{"compound": "OH-terminated α-cristobalite SiO2(101) with 4.9 single Si-OH groups per nm²", "system": "band of the O-H stretch of OH bonded to Si (2 modes per cell) at the reacting site before the step O-H* + SiH2I2 → O-SiH2I* + HI, in-plane cell area of 1.6 nm²", "method": "rev-vdW-DF2", "average length of the bonds undergoing the stretching vibration [Å]": 0.976}
{"compound": "pristine Si(100) in the p(2×2) asymmetric-dimer structure", "system": "band of the antisymmetric N-C stretch of CH3 bonded to N (mixed with the skeletal bend at Si bonded to N and three Si; rock of CH3 bonded to N; one mode per cell) at the reacting site after the step SiMe3(NMe2) → SiMe3* + NMe2*, in-plane cell area of 1.2 nm²", "method": "rev-vdW-DF2", "remark": "the product may have lower forms", "average length of the bonds undergoing the stretching vibration [Å]": 1.455}
{"compound": "β-Si3N4(0001) with surface densities of 6.0 nm⁻² for NH2 and 6.0 nm⁻² for NH", "system": "band of the antisymmetric N-H stretch of weakly hydrogen-bonded NH2 bonded to Si (5 modes per cell) at the reacting site before the step Mo(CO)6 → Mo(CO)5* + CO, in-plane cell area of 1.5 nm²", "method": "rev-vdW-DF2", "average length of the bonds undergoing the stretching vibration [Å]": 1.021}